* 7-cation-layer free-standing (0001) slab of hexagonal wurtzite AlN (P63mc), 2×2 slab, 3 OH⁻ on the positive face and 3 H⁺ on the negative face, 1 La on the Al sublattice per 33 Å² cell, in the outermost cation layer next to the OH⁻-covered face: one-shot HSE06 on r2SCAN+rVV10 orbitals and geometries (remark: not checked against measurements; includes a lasting rearrangement of the host) solution energy (taking up rock-salt LaN and giving off wurtzite AlN) -1.895 eV per La
* cubic Mo (molybdenum) (space group Im3̄m), (100) cleavage through a layer of substitutional V on Mo sites, vanadium sheet concentration 2.52/nm², equivalent to 1 in every 4 primitive planar cells, neutral supercell, split at an interlayer distance of 1.58 Å: r2SCAN+rVV10 on r2SCAN geometries (remark: not checked against measurements; r2SCAN probably overstates the clean faces' magnetism) relaxed work of separation (both faces together) 7.48 J/m²
* hafnon (hafnium silicate), Si-on-Hf antisite defect next to Si-site P, net charge -1 e: r2SCAN (remark: such values missed their lab check) initial-state O 1s binding-energy shift from the perfect crystal (one atom 0.8 Å from the defect's centre) -0.40 eV, initial-state O 1s binding-energy shift from the perfect crystal (one atom 2.4 Å from the defect's centre) -0.97 eV, initial-state O 1s binding-energy shift from the perfect crystal (one atom 2.6 Å from the defect's centre) -1.29 eV, initial-state O 1s binding-energy shift from the perfect crystal (one atom 2.8 Å from the defect's centre, the 3rd highest in value of 3 sorts there) -0.90 eV, initial-state O 1s binding-energy shift from the perfect crystal (one atom 2.8 Å from the defect's centre, the 2nd highest in value of 3 sorts there) -0.22 eV, initial-state O 1s binding-energy shift from the perfect crystal (one atom 2.8 Å from the defect's centre, the highest in value of 3 sorts there) 0.60 eV
* fully H-terminated diamond (111), i.e. one H atop each top-layer C, ordered monolayer of the alkene C12H7F17 (C-H* + R-CH=CH2 → C-CH2CH2R*, R = 1H,1H,2H,2H-perfluorodecyl), 1-molecule cell, 3.04 molecules/nm²: r2SCAN+rVV10 on rev-vdW-DF2 geometries (remark: this kind of calculation missed its lab check; such changes were mostly too negative) change in work function on coating (the step in the vacuum level, with no band bending) 0.58 eV
* clean α-Al₂O₃(0001) surface, surface Al atom (bonded to 3 O, and to Cl of the adsorbate; 0.4 Å above the adsorbate-free surface's top heavy atom; Al-O 1.69 to 1.84 Å, Al-adsorbate Cl 2.28 Å; one of 2 alike) beside the adsorbed product of the step SiCl3* → SiCl2* + Cl* (earlier: Si2Cl6 dissociates at its bond to SiCl3; SiCl3 = trichlorosilyl), θ = 0.73 nm⁻²: PBEsol ΔSCF on r2SCAN+rVV10 geometries (remark: its lab check passed, but had no case like this; its calibration, in a metal, may not carry over; the product may have lower forms) core-level Al 2p3/2 binding energy (from the vacuum level of the adsorbate-free surface, calibrated to one measured line) 79.36 eV
* ZnTe (space group F-43m), vacancy on Zn's site, charge -2, no free-carrier scattering: r2SCAN + T-matrix and Boltzmann transport (remark: this method missed its lab check on dopants that give free carriers; the defect's scattering is probably a little low; a lower structure may have been missed; this charge state may not be the stable one) lattice thermal conductivity at 300 K (1e17 defects/cm³) 18.1 W/(m K), lattice thermal conductivity at 300 K (1e18 defects/cm³) 17.9 W/(m K), lattice thermal conductivity at 300 K (1e19 defects/cm³) 16.3 W/(m K), lattice thermal conductivity at 300 K (1e20 defects/cm³) 10.2 W/(m K), lattice thermal conductivity at 300 K (1e21 defects/cm³) 3.61 W/(m K)
* low quartz (silica), Si-site Ga next to Si-site Ga, lowest-energy configuration for each charge state: HSE06 (remark: the pair may not be bound; not checked against measurements) change in formation energy at a hydrostatic volume change of -1.5% (charge -2, Fermi level at the valence band top) 51 meV, change in formation energy at a hydrostatic volume change of +1.5% (charge -2, Fermi level at the valence band top) -50 meV, change in formation energy at -2% biaxial strain in the (001) plane (charge -2, Fermi level at the valence band top) 156 meV, change in formation energy at +2% biaxial strain in the (001) plane (charge -2, Fermi level at the valence band top) -176 meV, change in formation energy at -1% strain under uniaxial stress along [100] in the most favourable orientation (charge -2, Fermi level at the valence band top) 27 meV, change in formation energy at +1% strain under uniaxial stress along [100] in the most favourable orientation (charge -2, Fermi level at the valence band top) -78 meV
* reaction Al(CH3CH(CH2)CH3)2F* → Al(CH3CH(CH2)CH3)F* + CH3CH(CH2)CH3* on Al-terminated D023-ZrAl3(110): harmonic transition-state theory on optB88-vdW//rev-vdW-DF2 (remark: the same calculation in rev-vdW-DF2 missed its lab check on barriers) log10 of the forward rate constant in s⁻¹ (200 °C) 12.3, log10 of the forward rate constant in s⁻¹ (300 °C) 12.3, log10 of the forward rate constant in s⁻¹ (400 °C) 12.3, log10 of the backward rate constant in s⁻¹ (300 °C, per site at unit coverages) 10.3, log10 of the reaction probability per collision from the gas (300 °C) 0.0
* Al(CH₃)₃* → Al(CH₃)₂* + CH₃* on Ta-precovered, Al-terminated Al₃Ta(110) (17.9 Ta/nm²), 1.4 nm² surface supercell: harmonic transition-state theory on optB88-vdW//rev-vdW-DF2 (remark: the same calculation in rev-vdW-DF2 missed its lab check on clean surfaces' barriers; no saddle, as the path falls straight to the products) log10 of the backward rate constant in s⁻¹ (300 °C, per site at unit coverages) 4.1, log10 of the reaction probability per collision from the gas (300 °C) 0.0
* the gas-phase ligand exchange WBr5 + TiCl4 → WBr4Cl + TiBrCl3: PBE0-D3(BJ)//ωB97X-D3(BJ) (remark: not checked against measurements; strong spin-orbit coupling is left out) reaction enthalpy at 298 K 0.4 kJ/mol
* non-crystalline In–Ga–Zn oxide with [In]:[Ga]:[Zn] = 1:4:1, O atom (bonded to 2 In and 2 Ga at 1.92 to 2.28 Å), non-defective cell, melt-quench realization 8: r2SCAN with semicore states (remark: such values missed their lab check; a learned potential made the glass) quadrupole coupling C_Q of ¹⁷O -1.55 MHz
* second intermediate in the aqueous cleavage of the Si-H bond of Si-H at a corner of a ten-atom cage cut from silicon and capped with H, as on a (111) face (a cluster model of silicon) by OH⁻ with N(CH3)4⁺, 3 further explicit waters, etchant at 1 mol/L, its parts already together, associative path; at this point: with the bond broken and a new group on the center: B3LYP-D4/C-PCM Si-H distance (bond to the leaving group) 3.389 Å, Si-O distance (new bond) 1.662 Å, angle between the new bond and the bond to the leaving group 38 degrees
* hexagonal SiC (silicon carbide) (space group P6₃mc), O_C at a single Shockley stacking fault (1SSF) of type (3,1) on (0001), 4H polytype, Zhdanov notation read towards the Si face, charge state 0: HSE06 on r2SCAN geometries (VASP) (remark: not checked against measurements; a lower structure may be missing) segregation energy (on the site nearest the fault plane, negative if bound, from the bulk's cubic site) -0.015 eV, segregation energy (on the lowest site near the fault, negative if bound, from the bulk's cubic site) -0.039 eV
* a Si vacancy near the interface of HfO2/SiO2 on Si(110), 6.5 Å into the Si from interface 4, the lower (110) face of Si against SiO2, at a site bonded to 4 Si: TASK (remark: one site in one model; one charge is only metastable; a nearby site is lower; a lower state of another sort isn't counted; the same calculation in HSE06 missed its lab check) transition level above valence band of Si (+2/+1) -0.47 eV, transition level above valence band of Si (+1/0) -0.21 eV
* H-passivated Si(111) surface with one H per top-layer Si, ordered monolayer of the alkene C9H10 (Si-H* + R-CH=CH2 → Si-CH2CH2R*, R = benzyl), 2-molecule cell, 5.21 molecules/nm²: optB88-vdW on rev-vdW-DF2 geometries (remark: this kind of calculation missed its lab check; such changes were mostly too negative) change in work function on coating (the step in the vacuum level, with no band bending) -0.76 eV
* amorphous In-Ga oxide (In:Ga = 1:5), O atom (bonded to 3 Ga; 2.95 Å from the defect) at an O vacancy (charge 0; the missing O was bonded to 3 Ga; nearest metals Ga at 1.4 Å, Ga at 1.8 Å, Ga at 2.2 Å, Ga at 3.4 Å and Ga at 3.4 Å): LAK on r2SCAN geometries (remark: such values missed their lab check; a learned potential made the glass) quadrupole coupling C_Q of ¹⁷O 4.35 MHz